Relaxed structures from a DFT study of the reaction Be (adatom) + In (top layer) → Be (top layer) + In (adatom) (an adatom's exchange into the top layer) on clean InP(110)

They can include metastable forms and reference structures, such as a clean host or a free molecule. Learned potentials proposed many of the starting structures, and made any amorphous part.

A slab (BeH12In30P30), relaxed in r2SCAN+rVV10 with the first 24 atoms held:
73
Lattice="12.4857 0 0 0 11.7716 0 0 0 25" pbc="T T F"
H 0 1.01 6
H 4.162 1.01 6
H 8.324 1.01 6
H 0 6.896 6
H 4.162 6.896 6
H 8.324 6.896 6
H 2.081 3.589 6.261
H 6.243 3.589 6.261
H 10.405 3.589 6.261
H 2.081 9.475 6.261
H 6.243 9.475 6.261
H 10.405 9.475 6.261
In 0 0 7.429
In 4.162 0 7.429
In 8.324 0 7.429
P 2.081 4.414 7.429
P 6.243 4.414 7.429
P 10.405 4.414 7.429
In 0 5.886 7.429
In 4.162 5.886 7.429
In 8.324 5.886 7.429
P 2.081 10.3 7.429
P 6.243 10.3 7.429
P 10.405 10.3 7.429
P 4.158 1.409 9.518
P 8.333 1.398 9.527
P 12.48 1.388 9.536
In 2.066 2.868 9.483
In 6.251 2.866 9.481
In 10.409 2.873 9.483
P 4.16 7.267 9.525
P 8.332 7.27 9.547
P 12.483 7.264 9.548
In 2.081 8.742 9.474
In 6.241 8.733 9.453
In 10.413 8.755 9.487
P 6.254 10.259 11.513
P 2.059 4.275 11.612
P 6.244 4.278 11.601
P 10.393 4.264 11.627
In 4.142 5.737 11.551
In 8.323 5.761 11.591
In 12.472 5.764 11.598
P 2.079 10.206 11.579
P 10.43 10.212 11.606
In 0.024 11.72 11.617
In 4.141 11.707 11.563
In 8.358 11.703 11.584
In 6.184 8.67 13.483
P 4.146 7.203 13.584
P 0.068 1.43 13.727
P 4.158 1.437 13.655
P 8.277 1.361 13.718
P 0.004 7.261 13.673
P 8.308 7.258 13.679
In 2.108 8.7 13.673
In 10.399 8.705 13.702
In 10.413 2.829 13.803
In 6.219 2.952 13.83
In 2.151 3.021 13.89
In 3.965 11.316 15.249
In 8.389 11.204 15.32
In 12.445 11.252 15.31
In 0.1 5.407 15.403
In 8.349 5.351 15.37
P 6.097 10.013 15.773
In 4.341 5.972 15.909
P 6.245 4.198 16.01
P 10.471 4.166 15.982
P 10.403 9.929 15.992
P 2.025 9.952 15.951
P 2.267 4.364 16.057
Be 5.198 8.219 16.41
